First-principles data

compound  space group  system  functional  result
cubic La12Co6Ni  Im-3  -  r2SCAN meta-GGA  formation energy 0.0 eV per atom
AuTi4N2S  P-6m2  -  r2SCAN meta-GGA  width of hyperbolic range 0.00 eV; mean interband ε2 from 800 to 2500 nm 44
rhombohedral FeSnF6·6H2O  R-3  119Sn Mössbauer effect  r²SCAN+rVV10  isomer shift against CaSnO3 or SnO2 (Sn) -0.28 mm/s; quadrupole splitting (Sn) 0.03 mm/s; field gradient Vzz (Sn) -0.41 ×10²¹ V/m²; field gradient's asymmetry (Sn) 0.00
orthorhombic La2AuO4  Cmce  -  r2SCAN meta-GGA  bulk modulus 123 GPa
Na7PaO6  R3  -  r2SCAN meta-GGA  distance to the next valence band 0.00 eV
Ti2MnCu  P4/mmm  -  r2SCAN meta-GGA  plasma frequency 5.22 eV; rms Fermi velocity 3.59 ×10⁵ m/s; resistivity times mean free path 7.46 ×10⁻¹⁶ Ω m²; lowest plasma frequency 5.03 eV; highest plasma frequency 5.57 eV; resistivity times mean free path along best axis 6.26 ×10⁻¹⁶ Ω m²
orthorhombic K3MoO(SH)S3  Pmn2_1  -  r²SCAN+rVV10  distance to the next valence band 0.00 eV
RbV2WO8  C2/m  -  r²SCAN+U  quadrupole coupling size (V) 2.15 MHz; highest NQR line (V) 0.427 MHz; field gradient Vzz (W) 15.2 ×10²¹ V/m²; field gradient's asymmetry (W) 0.15